Simulation summary

At the r²SCAN level, CsSn$_{2}$(AsO$_{4}$)$_{3}$ (#167) shows a first-neighbor distance r(As–O) of 1.67 Å, a first-neighbor distance r(Sn–O) of 2.04 Å and a first-neighbor distance r(Cs–O) of 3.05 Å.
At the r²SCAN level, V$_{2}$MnRu (#123) shows a first-neighbor distance r(V–Mn) of 2.57 Å and a first-neighbor distance r(V–Ru) of 2.60 Å.
At the r²SCAN+rVV10 level, NaLiTlBr$_{3}$ (#11) shows a first-neighbor distance r(Li–Br) of 2.46 Å, a first-neighbor distance r(Na–Br) of 2.88 Å and a first-neighbor distance r(Tl–Br) of 3.20 Å.
At the r²SCAN+U level, Tl$_{2}$PuI$_{4}$Br$_{2}$ (#2) shows a first-neighbor distance r(Pu–Br) of 2.77 Å, a first-neighbor distance r(Pu–I) of 3.00 Å and a first-neighbor distance r(Tl–Br) of 3.33 Å.
According to r²SCAN, ScCo$_{2}$ZnGe$_{2}$ (#164) has a first-neighbor distance r(Co–Ge) of 2.38 Å, a first-neighbor distance r(Co–Zn) of 2.47 Å and a first-neighbor distance r(Sc–Ge) of 2.81 Å.
According to r²SCAN, Cu$_{8}$SnS$_{8}$ (#115) has a first-neighbor distance r(Cu–S) of 2.26 Å and a first-neighbor distance r(Sn–S) of 2.43 Å.
According to r²SCAN, YbBiO$_{4}$ (#13) has a first-neighbor distance r(Bi–O) of 2.04 Å and a first-neighbor distance r(Yb–O) of 2.29 Å.
According to r²SCAN, Ag6Ga2Sn (C2/c) has a first-neighbor distance r(Ag–Ga) of 2.70 Å and a first-neighbor distance r(Ag–Sn) of 2.87 Å.
According to r²SCAN+rVV10, La$_{6}$CoTe$_{2}$ (#189) has a first-neighbor distance r(La–Co) of 2.87 Å and a first-neighbor distance r(La–Te) of 3.32 Å.
According to r²SCAN, CsRbPuO3 (C2/c) has a first-neighbor distance r(Pu–O) of 2.06 Å, a first-neighbor distance r(Cs–O) of 2.84 Å and a first-neighbor distance r(Rb–O) of 3.08 Å.
At the r²SCAN+rVV10 level, Ba2Ni (C2/m) shows a Ni–Ni nearest-neighbor distance of 2.29 Å and a first-neighbor distance r(Ba–Ni) of 3.01 Å.
According to r²SCAN, Rb$_{3}$Ag$_{2}$HgF$_{9}$ (#164) has a first-neighbor distance r(Ag–F) of 2.18 Å, a first-neighbor distance r(Hg–F) of 2.25 Å and a first-neighbor distance r(Rb–F) of 3.10 Å.
According to r²SCAN, BaCu$_{3}$S$_{3}$ (#148) has a first-neighbor distance r(Cu–S) of 2.31 Å and a first-neighbor distance r(Ba–S) of 3.12 Å.
According to r²SCAN+rVV10, NaYBr$_{4}$ (#10) has a first-neighbor distance r(Y–Br) of 2.75 Å and a first-neighbor distance r(Na–Br) of 2.91 Å.
According to r²SCAN, Co$_{3}$RuIr$_{3}$ (#176) has a Co–Co nearest-neighbor distance of 2.58 Å and a first-neighbor distance r(Ru–Ir) of 2.58 Å.
At the r²SCAN+rVV10 level, C$_{17}$H$_{13}$ClO$_{6}$ (#2) shows a first-neighbor distance r(C–H) of 1.08 Å, a first-neighbor distance r(C–O) of 1.19 Å, a C–C nearest-neighbor distance of 1.38 Å and a first-neighbor distance r(C–Cl) of 1.80 Å.
According to r²SCAN, RuIr$_{3}$Si$_{2}$ (#26) has a first-neighbor distance r(Ir–Si) of 2.40 Å and a first-neighbor distance r(Ru–Si) of 2.46 Å.
At the r²SCAN level, BaMgSn (#194) shows a first-neighbor distance r(Mg–Sn) of 2.86 Å, a first-neighbor distance r(Ba–Mg) of 3.76 Å and a first-neighbor distance r(Ba–Sn) of 3.77 Å.
At the r²SCAN level, CsRbCl$_{2}$F$_{8}$ (#82) shows a first-neighbor distance r(Cl–F) of 1.82 Å, a first-neighbor distance r(Rb–F) of 2.82 Å and a first-neighbor distance r(Cs–F) of 3.16 Å.
At the r²SCAN+rVV10 level, C$_{4}$H$_{10}$Cl$_{2}$CuN$_{2}$O$_{4}$ (#15) shows a first-neighbor distance r(H–O) of 0.99 Å, a first-neighbor distance r(N–H) of 1.03 Å, a first-neighbor distance r(H–C) of 1.09 Å, a first-neighbor distance r(C–O) of 1.25 Å, a first-neighbor distance r(Cu–O) of 1.95 Å and a first-neighbor distance r(H–Cl) of 2.13 Å.
At the r²SCAN+rVV10 level, HgNpCl$_{3}$ (#2) shows a first-neighbor distance r(Np–Cl) of 2.72 Å and a first-neighbor distance r(Hg–Np) of 3.34 Å.
At the r²SCAN+rVV10 level, C$_{8}$H$_{9}$N$_{3}$O$_{2}$S$_{2}$ (#2) shows a first-neighbor distance r(C–H) of 1.08 Å, a first-neighbor distance r(C–N) of 1.32 Å, a C–C nearest-neighbor distance of 1.36 Å, a first-neighbor distance r(O–S) of 1.44 Å and a first-neighbor distance r(C–S) of 1.75 Å.
At the r²SCAN+rVV10 level, SrSmCuSe$_{3}$ (#63) shows a first-neighbor distance r(Cu–Se) of 2.45 Å, a first-neighbor distance r(Sm–Se) of 2.89 Å and a first-neighbor distance r(Sr–Se) of 3.09 Å.
At the r²SCAN level, InZr$_{4}$S$_{8}$ (#216) shows a first-neighbor distance r(In–S) of 2.49 Å and a first-neighbor distance r(Zr–S) of 2.54 Å.